With GGA-PBE, we obtain for AgNi (P4/mmm, tetragonal) (using the NiCu cell parameters) a calculated band gap of 0.00 eV. With GGA-PBEsol, we obtain for ZnMgSe2 (P3m1, trigonal) a calculated band gap of 1.58 eV. Calculations on MoWCr2N4 (P3m1, trigonal) (+1.6% equibiaxial strain in (0001)) with GGA-PBE yield a calculated band gap of 0.00 eV. Calculations on AlTi6BSb (P-6, hexagonal) with r²SCAN yield a calculated band gap of 0.00 eV. Calculations on Ta2LiNaO6 (R3, rhombohedral) (ε_[1-100] = -1.5%, uniaxial) with GGA-PBE yield a calculated band gap of 3.31 eV. With LDA, we obtain for CuCoPtNi (Pmmm) (+1.5% biaxial strain in the (100) plane) a calculated band gap of 0.00 eV. Calculations on a 2D slab of Cd2SbI with HSE06 yield a calculated band gap of 0.74 eV. Calculations on a 2D slab of ZnCdCl4 with HSE06 yield a calculated band gap of 5.72 eV.